Computed values

* barium hexafluoroiridate(IV) in R-3m, rhombohedral, ε_biax = +0.75% in the (11-20) plane: DFT-LDA magnetic moment 0.12 μB per atom
* MnNi7 in Fm-3m, cubic, ε_biax = -2.25% in the (001) plane: r2SCAN+rVV10 DOS near E_F (about ±0.2 eV) 0.881 states/eV per atom, degree of spin polarisation around E_F -67.81 %, maximum spin magnetic moment on a single atom 3.504 μB, strain-induced change in total energy 10.12 meV per atom, average in-plane stress (tensile positive) -7.298 GPa
* Rb3NaH4Po4 in Imm2, orthorhombic: r2SCAN meta-GGA volume 32.4 Å3/atom
* MgI2 in I-42d: DFT (PBEsol) (remark: without LO-TO splitting) ω_max(Γ) 265 cm^-1
* TiPt3S6Te2 in P3m1: BEEF-vdW volume 22.0 Å3/atom
* dibarium germanate in I4/mmm, tetragonal, +2% strain applied along the [001] axis: MACE-MPA-0 (machine-learned potential) volume 15.6 Å3/atom
* chromium diselenide in Cmcm, orthorhombic: r2SCAN+rVV10 highest Gamma-point phonon wavenumber of the calculated cell 324.0 cm^-1, maximum spin magnetic moment on a single atom 2.364 μB
* Ca4TiN4 in P-1: DFT (PBEsol) (remark: without LO-TO splitting) ω_max(Γ) 707 cm^-1